Calculated properties

| Crystal | Symmetry | Theory | Result |
|---|---|---|---|
| ScZr2Sn2 | No. 127 | r²SCAN | ε_2 at 0.5 eV excluding the intraband (Drude) term 54; ε_2 at 0.75 eV excluding the intraband (Drude) term 35; ε_2 at 1 eV excluding the intraband (Drude) term 31; ε_2 at 1.25 eV excluding the intraband (Drude) term 29; ε_2 at 1.5 eV excluding the intraband (Drude) term 17; ε_2 at 2 eV excluding the intraband (Drude) term 17 |
| Ca2NiZn | No. 11 | r²SCAN | ε_2 at 0.5 eV excluding the intraband (Drude) term 45; ε_2 at 0.75 eV excluding the intraband (Drude) term 35; ε_2 at 1 eV excluding the intraband (Drude) term 25; ε_2 at 1.25 eV excluding the intraband (Drude) term 17; ε_2 at 1.5 eV excluding the intraband (Drude) term 14; ε_2 at 2 eV excluding the intraband (Drude) term 14 |
| MgV4AlC2 | No. 187 | r²SCAN | ε_2 at 3 eV excluding the intraband (Drude) term 14; ε_2 at 5 eV excluding the intraband (Drude) term 13 |
| CuTi4N2S | No. 187 | r²SCAN | ε_2 at 3 eV excluding the intraband (Drude) term 12; ε_2 at 5 eV excluding the intraband (Drude) term 8.1 |
| La4SiAs2Se | No. 10 | r2SCAN+rVV10 | ε_2 at 0.5 eV excluding the intraband (Drude) term 24; ε_2 at 0.75 eV excluding the intraband (Drude) term 18; ε_2 at 1 eV excluding the intraband (Drude) term 12; ε_2 at 1.25 eV excluding the intraband (Drude) term 9.7; ε_2 at 1.5 eV excluding the intraband (Drude) term 8.9; ε_2 at 2 eV excluding the intraband (Drude) term 7.7 |
| Pd5Ag2Sb | No. 139 | r²SCAN | ε_2 at 3 eV excluding the intraband (Drude) term 10; ε_2 at 5 eV excluding the intraband (Drude) term 5.7 |
| YAuGa2 | No. 63 | r²SCAN | ε_2 at 0.5 eV excluding the intraband (Drude) term 26; ε_2 at 0.75 eV excluding the intraband (Drude) term 19; ε_2 at 1 eV excluding the intraband (Drude) term 29; ε_2 at 1.25 eV excluding the intraband (Drude) term 36; ε_2 at 1.5 eV excluding the intraband (Drude) term 32; ε_2 at 2 eV excluding the intraband (Drude) term 24 |
| CaScAgAu | No. 99 | r²SCAN | ε_2 at 0.5 eV excluding the intraband (Drude) term 67; ε_2 at 0.75 eV excluding the intraband (Drude) term 49; ε_2 at 1 eV excluding the intraband (Drude) term 15; ε_2 at 1.25 eV excluding the intraband (Drude) term 9.4; ε_2 at 1.5 eV excluding the intraband (Drude) term 9.0; ε_2 at 2 eV excluding the intraband (Drude) term 8.1 |
| SnBiAs2 | No. 160 | r2SCAN+rVV10 | ε_2 at 3 eV excluding the intraband (Drude) term 24; ε_2 at 5 eV excluding the intraband (Drude) term 7.3 |
| SrIn2GeSi | No. 156 | r²SCAN | ε_2 at 3 eV excluding the intraband (Drude) term 23; ε_2 at 5 eV excluding the intraband (Drude) term 8.7 |
| ScPt2Cu | No. 139 | r²SCAN | ε_2 at 0.5 eV excluding the intraband (Drude) term 3.9; ε_2 at 0.75 eV excluding the intraband (Drude) term 12; ε_2 at 1 eV excluding the intraband (Drude) term 15; ε_2 at 1.25 eV excluding the intraband (Drude) term 25; ε_2 at 1.5 eV excluding the intraband (Drude) term 31; ε_2 at 2 eV excluding the intraband (Drude) term 26 |
| WRu2 | No. 12 | r²SCAN | ε_2 at 3 eV excluding the intraband (Drude) term 29; ε_2 at 5 eV excluding the intraband (Drude) term 15 |